Computed values

Crystal & Symmetry & System & measured & Method & Remark & Electron work function [eV] \\
\hline
AlB2-type B$_2$Cr(10$\bar{1}$1) surface & P6/mmm & 3.9 Å thin film & B2Cr (P6/mmm): work function 3.18 eV (extrapolated to 0 K from linear high-temperature dependence) & DFT (r2SCAN) & - & 5.17 \\
CoIrMo$_2$(110) surface & P4/mmm & 3.8 Å thin film & - & MS0 & - & 4.47 \\
V2Sn2S3Se5 & - & neutral Se vacancy (site 1 of 5) in a sheet, 36-atom cell & - & N12 & doubtful & 5.26 \\
CoCu$_4$Ni$_3$(11$\bar{2}$0) surface & R3m & 4.9 Å thin film & - & DFT (r2SCAN) & - & 4.32 \\